DFT results

Crystal; Space group; Case; Method; Remark; Result
amorphous HfO2 with a surface OH density of 6.7 nm⁻²; -; "band of the bend of OH bonded to two Hf (the 3rd highest in wavenumber of 5 such; one mode per cell) at the reacting site before the step O-HfCl3* + H2O → O-HfCl2(OH)* + HCl (earlier: HfCl4 binds at O-H and loses Cl as HCl), 1.2 nm² cell"; rev-vdW-DF2; "such values missed their lab check in r2SCAN+rVV10; one small patch, and a learned potential made the glass"; vibrational frequency in the harmonic approximation 863 1/cm
α-cristobalite SiO2(101) with 4.9 single silanols per nm²; -; band of the O-H stretch of weakly hydrogen-bonded OH bonded to Si (one mode per cell) at the reacting site before the step Al-O-H* + Hf(NMe2)4 → Al-O-Hf(NMe2)3* + HNMe2 (earlier: AlMe3 monomer binds at O-H and loses Me as CH4, then H2O replaces the grafted group's Me with OH, releasing CH4 (twice)), 1.6 nm² cell; PBEsol; such values missed their lab check in r2SCAN+rVV10; vibrational frequency in the harmonic approximation 3654 1/cm
zinc-blende GaSb; F-43m; Be on Ga's site next to a vacancy of Sb, charge 0, Cs symmetry, local vibrational mode: the 3rd highest of 3; PBEsol at r²SCAN's lattice; -; harmonic wavenumber for a supercell of 64 lattice sites with single-k-point sampling 248 1/cm
Ir(111) with no preadsorbed species; -; "band of the antisymmetric Ru-C stretch of CH bonded to two C and Ru (mixed with the skeletal bend at CH bonded to two C and Ru; the higher in wavenumber of 2 such; 3 modes per cell) at the reacting site after the step Ru(EtCp)2 → C14H17Ru* + H* (Ru(EtCp)2 dissociates at a C-H bond of an ethyl's CH3), 1.0 nm² cell"; r²SCAN+rVV10; "such values missed their lab check in r2SCAN+rVV10; the product may have lower forms"; "intensity-weighted centroid of the harmonic frequencies 452 1/cm; harmonic wavenumber after deuteration (H → D) 422 1/cm"
zinc-blende Si0.5Ge0.5; -; vacancy–B complex (VSi–BGe), an ordered alloy, charge -1, C3v symmetry, local vibrational mode: the 3rd highest of 3, 2-fold degenerate, in a phonon gap; r2SCAN; "its lab check passed, but had no case like this; the ground state's spin is unsure; a nearby empty level may soften the modes too much; another spin is lower in r2SCAN"; "vibrational frequency in the harmonic approximation 272 1/cm; harmonic wavenumber for a supercell of 64 lattice sites with single-k-point sampling 272 1/cm; ω_harm (defect B: ¹¹B → ¹⁰B) 274 1/cm"
β-Si3N4(0001) with surface densities of 6.0 nm⁻² for NH2 and 6.0 nm⁻² for NH; -; "band of the antisymmetric N-H stretch of weakly hydrogen-bonded NH2 bonded to Hf and Si (the lower in wavenumber of 2 such; one mode per cell) at the reacting site before the step N-HfCl(NH2)2* + NH3 → N-Hf(NH2)3* + HCl (earlier: HfCl4 binds at N-H and loses Cl as HCl, then NH3 replaces the grafted group's Cl with NH2, releasing HCl (twice)), 1.5 nm² cell"; r²SCAN+rVV10; such values missed their lab check in r2SCAN+rVV10; "vibrational frequency in the harmonic approximation 3521 1/cm; harmonic wavenumber after deuteration (H → D) 2586 1/cm"
H–Si(100)(2×1) with one Si–H bond per dimer atom; -; "band of the C-C stretch of CH3 bonded to C (mixed with the rock of CH3 bonded to C; skeletal bend at C bonded to three C and N; the highest in wavenumber of 3 such; 4 modes per cell) at the reacting site after the step Si-H* + Mo(NtBu)2(NMe2)2 → Si-Mo(NtBu)2(NMe2)* + HNMe2, 1.2 nm² cell"; rev-vdW-DF2; the product may have lower forms; intensity-weighted centroid of the harmonic frequencies 1194 1/cm
Rh(111) with no preadsorbed species; -; "band of the antisymmetric N-C stretch of CH3 bonded to N (mixed with the rock of CH3 bonded to N; the higher in wavenumber of 2 such; one mode per cell) at the reacting site before the step NMe2* + H* → HNMe2 (earlier: HNMe2 dissociates at a bond to H), 1.0 nm² cell"; PBEsol; such values missed their lab check in r2SCAN+rVV10; vibrational frequency in the harmonic approximation 1123 1/cm
zinc-blende GaAs; -; O–Ga complex (OAs–GaAs), charge -1, Cs symmetry, further mode above the host's phonon bands: the only one, largest on a Ga with 4 Ga as neighbours; r2SCAN; -; vibrational frequency in the harmonic approximation 305 1/cm
hexagonal GaN; -; P–Be complex (PN–BeGa), charge 0, Cs symmetry, local vibrational mode: the 2nd highest of 6, mostly of atoms other than the defect's Be, in a phonon gap; RPBE at r²SCAN's lattice; its lab check passed, but had no case like this; vibrational frequency in the harmonic approximation 445 1/cm
pristine (010) face of beta-Ga2O3; -; band of the Hf-Cl stretch of Cl bonded to Hf (one mode per cell) at the reacting site after the step HfCl4 → HfCl3* + Cl*, 1.4 nm² cell; rev-vdW-DF2; "such values missed their lab check in r2SCAN+rVV10; other bonds also changed, which the equation doesn't show; the product may have lower forms"; vibrational frequency in the harmonic approximation 382 1/cm
alpha-Al2O3; R-3c; Y on Al's site next to interstitial O, charge +1, C1 symmetry, local vibrational mode: the only one, mainly a stretch of O-O; PBEsol at r²SCAN's lattice; its lab check passed, but had no case like this; vibrational frequency in the harmonic approximation 1096 1/cm
anatase TiO2; I41/amd; N on O's site next to N on O's site, charge +4, C2 symmetry, local vibrational mode: the only one, mainly a stretch of N-N; PBEsol at r²SCAN's lattice; its lab check passed, but had no case like this; vibrational frequency in the harmonic approximation 2260 1/cm
Mo(110) with no preadsorbed species; -; "band of the rock of CH3 bonded to C (mixed with the wag of CH2 bonded to C and three Mo; C-C stretch of CH3 bonded to C; the higher in wavenumber of 2 such; one mode per cell) at the reacting site before the step Et* + H* → C2H6 (earlier: C2H6 dissociates at a bond to H), 1.1 nm² cell"; PBEsol; such values missed their lab check in r2SCAN+rVV10; vibrational frequency in the harmonic approximation 1021 1/cm
Ge(110) surface with all other sites capped by H; -; band of the Ge-H stretch of GeH bonded to three Ge (one mode per cell) beside the reacting site before the step GeH4(g) → GeH3* + H* (at two bonded surface atoms (bare Ge and bare Ge)), 1.4 nm² cell; rev-vdW-DF2; -; vibrational frequency in the harmonic approximation 1924 1/cm
4H-SiC; -; O–N complex (OC–NC), 4H polytype, charge -1, C1 symmetry, local vibrational mode: the 2nd highest of 2, in a phonon gap; r2SCAN; its lab check passed, but had no case like this; "vibrational frequency in the harmonic approximation 662 1/cm; ¹⁸O-labelled mode wavenumber in the harmonic approximation (label replacing the ¹⁶O of the defect) 657 1/cm; harmonic vibrational frequency with the defect's ¹⁴N replaced by ¹⁵N 661 1/cm"
Ru(0001) with no preadsorbed species; -; band of the symmetric Mo-O stretch of O bonded to Mo and Ru (one mode per cell) at the reacting site before the step MoO2Cl* → MoO2* + Cl* (earlier: MoO2Cl2 dissociates at its bond to Cl), 1.0 nm² cell; PBEsol; such values missed their lab check in r2SCAN+rVV10; vibrational frequency in the harmonic approximation 774 1/cm
α-quartz GeO2; P3121; vacancy of O next to interstitial H, charge +1, C1 symmetry, local vibrational mode: the 3rd highest of 4, a bend or wag of H across its bond to O, in a phonon gap; r2SCAN; its lab check passed, but had no case like this; "vibrational frequency in the harmonic approximation 709 1/cm; harmonic frequency with ¹⁸O substituted for ¹⁶O at a nearby O site 702 1/cm"
amorphous InGaZnO4 with a surface OH density of 6.9 nm⁻²; -; "band of the bend of OH bonded to Ga and In (the higher in wavenumber of 2 such; one mode per cell) at the reacting site after the step O-H* + O-MoO2Cl* → (O)2MoO2* + HCl (earlier: MoO2Cl2 binds at O-H and loses Cl as HCl), 1.2 nm² cell"; PBEsol; "such values missed their lab check in r2SCAN+rVV10; one small patch, and a learned potential made the glass; the product may have lower forms"; vibrational frequency in the harmonic approximation 1083 1/cm
alpha-SnO; P4/nmm, #129; H–F complex (H_{i}–F_{O}), charge +2, C1 symmetry, local vibrational mode: the 2nd highest of 3, a bend or wag of H across its bond to O; PBEsol at r²SCAN's lattice; -; harmonic wavenumber for a supercell of 72 lattice sites with single-k-point sampling 967 1/cm
cubic Y2O3; -; Si–Ge complex (SiY–GeY), charge -2, C1 symmetry, local vibrational mode: the 2nd highest of 3, mainly a stretch of O-Si; HSE06 at r²SCAN's lattice; its lab check passed, but had no case like this; vibrational frequency in the harmonic approximation 778 1/cm